Simulation summary

Task: estimate the r2SCAN result for a Cl_O-C_Al pair in sapphire (Al₂O₃) (lowest-energy configuration for each charge state) (remark: the supercell may bias an open shell's anisotropy; not checked against measurements).
Answer: dE_f/dε_∥ ((001) biaxial strain, tension positive, charge state +1, EF = E_VBM) -220 meV/%, rate of change of the formation energy with uniaxial-stress tensile strain along [100], q = +1, Fermi energy at the valence band edge, lowest value over orientations -123 meV/% and formation energy change per unit tensile strain under [100] uniaxial stress, highest value over orientations, q = +1, EF at the valence band maximum -31 meV/%

Q: What does HSE06 give for Al_Si near the Si₃N₄/Al₀.₂₅Ga₀.₇₅N heterointerface on the polar faces (1.7 Å inside a-Si₃N₄, from interface 1, the metal face (0001) of Al₀.₂₅Ga₀.₇₅N against Si₃N₄, at a 4-fold N-coordinated site) (remark: one site in one model; one charge is only metastable; the glass itself may hold the carrier; involves a charge at which the stack's own anions bond to each other; this method missed its lab check)?
A: The Fermi level position above the Al₀.₂₅Ga₀.₇₅N VBM where the stable charge state changes between +1 and 0 is 0.57 eV, the Ec − E(+1/0), Al₀.₂₅Ga₀.₇₅N is 3.15 eV, the thermodynamic charge-state transition energy (+1/0) measured from the valence band top of amorphous Si₃N₄ is -0.10 eV and the E_CBM(a-Si₃N₄) − ε(+1/0) is 4.54 eV.

Q: What does HSE06 give for the Mn_Zr defect in ordered Hf₀.₅Zr₀.₅O₂ in #65 (remark: this method missed its lab check)?
A: The lowest charge state that is stable is -2 e.

Q: What does TASK on r²SCAN geometries give for cubic ZnS:Br (F-43m) with Br_S on 1.56% of S sites, 4.0×10²⁰ cm⁻³ (periodic neutral impurities, r2SCAN lattice of the undoped host, spin-orbit coupling neglected) (remark: not checked against measurements)?
A: The Fermi level relative to the conduction band minimum in the rigid-band model of the undoped host with the same number of electrons is 0.638 eV and the D(EF) for rigid bands of the pure host at matched electron density is 1.2e+21 per eV per cm³.

Q: What does r2SCAN give for an O atom (bonded to 1 Ga and 2 Zn; 3.33 Å from the defect) at interstitial H (charge +1; as a hydroxyl; nearest metals In at 2.5 Å, In at 2.6 Å, In at 2.7 Å, Ga at 2.7 Å and Zn at 3.0 Å) in amorphous In-Ga-Zn oxide (In:Ga:Zn = 5:1:6) (remark: not checked against measurements; a learned potential made the glass; without the cell's charged background, about 0.2 eV higher per unit of positive charge; with the core hole its sign may differ)?
A: The initial-state O 1s core-level shift (CLS) from the mean O binding energy in the defect-free film is -0.01 eV and the defect-induced initial-state shift in the O 1s binding energy of the same atom is -0.02 eV.

Q: What does HSE06 ΔSCF on r²SCAN+rVV10 geometries give for a Si atom (bonded to 4 O, and to O of the surface) of intact adsorbed Si(OEt)4 on clean monoclinic HfO₂(-111) slab (surface concentration Γ = 0.76 nm⁻²) (remark: its lab check passed, but had no case like this)?
A: The EB(Si 2p3/2) (adsorbate-free surface E_vac = 0, calibrated to one experimental line) is 108.33 eV.

Q: What does DD-r²SCAN give for a Hᵢ-V_Se pair in ZnSe (zinc selenide) (lowest-energy configuration for each charge state) (remark: not checked against measurements)?
A: The lowest principal elastic dipole moment at charge -1 and EF = Ev (positive sign: defect expands the lattice) is -10.0 eV, the middle of the three eigenvalues of the elastic dipole P, charge state q = -1, Fermi level pinned at the VBM, P > 0 for expansion is -9.6 eV and the largest principal value of the elastic dipole tensor in charge state -1 with the Fermi level at the VBM (positive for lattice expansion) is -2.5 eV.

Task: estimate the PBEsol ΔSCF on r²SCAN+rVV10 geometries result for a surface Pt atom (bonded to 9 Pt, and to N of the adsorbate; 0.2 Å above the adsorbate-free surface's top heavy atom) beside intact adsorbed pyridine on adsorbate-free Pt (111) facet (surface concentration Γ = 0.94 nm⁻²) (remark: its lab check passed, but had no case like this).
Answer: Pt 4f7/2 core-level binding energy relative to EF (calibrated against one experimental peak) 71.14 eV and Pt 4f7/2 binding energy shift relative to the substrate peak 0.08 eV

Q: What does RPBE//r²SCAN+rVV10 give for the etch step (*Ge)(*GeH)2Ge• + FNO(g) → (*Ge)(*GeH)2GeF + NO(g) (the dangling bond taking F from FNO) on hydrogen-terminated germanium (110) with one Ge-H bond per top-layer atom (1.36 nm² supercell) (remark: r2SCAN+rVV10 missed its lab check on barriers; a lower path may exist; no saddle was found; semilocal DFT tends to lower or remove radicals' barriers)?
A: The overall reaction barrier, taken as the greatest climb from any state to a later one on the energy profile including desorption is 0.00 eV.

Task: estimate the rev-vdW-DF2 result for the reaction Co(tmeda)Cl2* → Co(tmeda)Cl* + Cl* on Si-terminated CoSi2(111) precovered with 5.4 CH3 per nm² (1.49 nm² cell, tmeda: tetramethylethylenediamine) (remark: the surface itself rearranges; the barrier may be too low, as DFT didn't follow the whole path).
Answer: dTS(Co-Cl), breaking bond 3.59 Å, magnitude of the imaginary frequency at the transition state in the rigid-slab approximation 28 cm^-1, q_Bader(ads) at the TS -1.05 e and zero-point energy contribution to the forward activation barrier 0.01 eV

Q: What does B3LYP-D4/C-PCM with no outer waters give for the aqueous [V(C₃H₂O₄)(H₂O)₄]⁺ ion (octahedral, triplet, ligand bound by 2 carboxyl O; ligand, in any protonation state: malonate)?
A: The maximum harmonic vibrational wavenumber is 3810 cm^-1.

Task: estimate the PBEsol on r²SCAN geometries result for Li on Ru's site in amorphous Ru70Ta30 (mean over sites) (remark: not checked against measurements; a learned potential made the glass).
Answer: E_sub with μ_Li and μ_Ru set to the bulk elements 0.56 eV

Task: estimate the binary-encounter-Bethe (BEB) theory on G0W0 levels//ωB97X-D3(BJ) result for gaseous ZrCp2Me (name: bis(cyclopentadienyl)(methyl)zirconium) (remark: not checked against measurements).
Answer: total electron-impact ionization cross section at 8 eV 0.577 Å², total electron-impact ionization cross section at 10 eV 1.99 Å², total electron-impact ionization cross section at 12 eV 4.11 Å², total electron-impact ionization cross section at 15 eV 8.17 Å², total electron-impact ionization cross section at 20 eV 15.3 Å² and total electron-impact ionization cross section at 30 eV 25.3 Å²

Task: estimate the LAK on r²SCAN geometries result for an O atom (bonded to 2 In and 2 Zn; 2.79 Å from the defect) at interstitial H (charge -1; as a hydroxyl; nearest metals Zn at 2.4 Å, Zn at 2.7 Å, Zn at 2.7 Å, In at 2.8 Å and In at 2.9 Å) in amorphous In-Zn-O with In:Zn = 1:3 (remark: such values missed their lab check; a learned potential made the glass; it may ionize in a larger cell; metals trap two of the electrons, and in HSE06 such forms are almost never as stable as charge +1; includes a lasting rearrangement of the glass; the sign means little, as η is near 1).
Answer: ¹⁷O quadrupole coupling C_Q (eQV_zz/h) 2.02 MHz

Task: estimate the optB86b-vdW result for a parallel bilayer of MoSi2N4 in AbBcBbA BcCaCcB stacking (under a vertical pressure of 4 GPa, sites lettered from the bottom, anions in capitals) (remark: not checked against measurements).
Answer: VBM relative to the vacuum level above -5.173 eV and conduction band minimum relative to the top vacuum level -3.755 eV

Q: What does RPBE//r²SCAN+rVV10 give for the reaction O-Al(NMe2)2* + H2O → O-Al(NMe2)(OH)* + HNMe2 (co-reactant's ligand exchange; following O-H* + Al(NMe2)3 → O-Al(NMe2)2* + HNMe2; the grafted Al is bonded to one O and one OH of the surface) on α-cristobalite SiO2(101) with 4.9 single silanols per nm² (1.63 nm² cell) (remark: r2SCAN+rVV10 missed its lab check on barriers; a barrierless path may exist)?
A: The transition-state energy above the adsorbed reactants is 0.03 eV, the energy of the transition state with respect to the infinitely separated reactants is -0.39 eV and the reverse barrier from the adsorbed products is 1.22 eV.

Q: What does rev-vdW-DF2 give for H loss from NH₃* to give NH₂* and H* on the Si-terminated (10-12) facet of TaSi₂ already carrying 7.9 N adatoms per nm² (1.53 nm² surface supercell) (remark: the barrier may be too high, as the path starts above the reactants' lowest state; the surface itself rearranges; the layer rearranges into a higher form than its reference, and a lower one may exist; the search may have missed a lower arrangement of the layer; may include a further rebuilding of the surface)?
A: The dTS(N-H), breaking bond is 1.40 Å, the magnitude of the imaginary frequency at the transition state in the rigid-slab approximation is 1204 cm^-1, the q_Bader(ads) at the TS is -0.44 e and the zero-point energy contribution to the forward activation barrier is -0.16 eV.

Task: estimate the result of a mean-field microkinetic model on optB88-vdW//rev-vdW-DF2 (worse than guessing on published processes) for thermal ALD of HfSi on HfSi(210) with Si termination (lattice axes b < c < a), HfF₄ then SiHCl₃ then H₂ (doses: 10 Pa for 2 s then 100 Pa for 10 s then 100 Pa for 10 s, with 5 s purges) (remark: this model missed its lab check; some by-products' volatility is assumed; no growth of HfSi; that may be false, as this functional puts deposition too far uphill).
Answer: net Hf GPC at 200 °C 0.00 atoms/nm², net Si GPC at 200 °C 0.00 atoms/nm², net Hf GPC at 300 °C 0.00 atoms/nm², net Si GPC at 300 °C 0.00 atoms/nm², net Hf GPC at 400 °C 0.00 atoms/nm² and net Si GPC at 400 °C 0.00 atoms/nm²

Task: estimate the PBEsol result for GaN, layered hexagonal, buckling suppressed by constraint, cation-site dopants Zn (4.17%) and Ge (4.17%) (zero stress, one Ga₄₄Zn₂Ge₂N₄₈ special quasirandom structure (SQS)) (remark: not checked against measurements).
Answer: E − Ewz 457.1 meV per formula unit

Q: What does PBEsol ΔSCF on r²SCAN+rVV10 geometries give for a C atom (in a molecule with no bond to the surface; bonded to H, 2 C and Zr; one of 5 alike) of intact adsorbed ZrCp(NMe2)3 on β-Si3N4(0001) with 6.0 NH2 and 6.0 NH per nm² (coverage 0.67 per nm²) (remark: its lab check passed, but had no case like this)?
A: The EB(C 1s) (adsorbate-free surface E_vac = 0, calibrated to one experimental line) is 289.29 eV.

Q: What does TASK give for N_Si in the vicinity of the Si₃N₄/Si(001) interface (9.0 Å from interface 2 on the Si side) (remark: one site in one model; shallow levels aren't counted)?
A: The stable defect charge at EF − EV = 0, with EV that of Si is 0.00 e and the defect charge state with the Fermi level at the Si conduction band edge is -1 e.

Task: estimate the HSE06+D3(BJ)//r²SCAN+rVV10 result for Fe_4 cluster on monolayer MoTe₂ (lowest-energy structure found, unreacted with the surface) (remark: the same calculation in r2SCAN+rVV10 missed its lab check; rests on an intact structure that is metastable against reacting with the surface; the program warned about an electronic state; the flat form isn't level).
Answer: cluster binding energy per atom with respect to atoms in vacuum (> 0 if bound) 1.80 eV and fragmentation energy into adsorbed clusters of 2 and 2 atoms 0.35 eV

Q: What does HSE06 on r²SCAN geometries give for an O atom (bonded to 4 In; 2.50 Å from the defect) at an O vacancy (charge +2; the missing O was bonded to 4 In; nearest metals In at 2.1 Å, In at 2.2 Å, In at 2.5 Å, In at 2.7 Å and In at 3.0 Å) in amorphous In-Ga-Zn-O (In:Ga:Zn = 10:1:1) (remark: such values missed their lab check; a learned potential made the glass; includes a lasting rearrangement of the glass)?
A: The ¹⁷O quadrupole coupling C_Q (eQV_zz/h) is -1.12 MHz.

Q: What does RPBE on r²SCAN geometries give for the Cu_Al defect in tetragonal Ru₂Al₃ intermetallic in #139 (most favorable crystallographically distinct site, rich conditions limited only by the pure elements or spontaneous vacancies, no other intermetallics or compounds included) (remark: not checked against measurements)?
A: The Cu impurity formation energy in the Ru-rich limit, referenced to bulk Cu is 0.51 eV and the Cu impurity formation energy in the Al-rich limit, referenced to bulk Cu is 1.63 eV.